Q: What does DFT (PBEsol) give for Ba2Ca2Zn2AsPBi2 [Cm] (lattice parameters set to Ba2Ca2Cd2AsPBi2 values) (remark: doubtful: the gap is so narrow that the bands may be crossed or inverted)?
A: The calculated minimum direct band gap is 0.145 eV.

Q: What does PBEsol+U give for Sr2UMgO6 [Fm-3m]?
A: The second-order elastic constant C44 is 54.47 GPa, the Poisson's ratio (Voigt–Reuss–Hill average) is 0.295, the speed of sound (longitudinal, polycrystalline) is 5.532 km s⁻¹, the shear sound speed (polycrystalline) is 2.985 km s⁻¹ and the θD from the mean sound velocity is 413.5 K.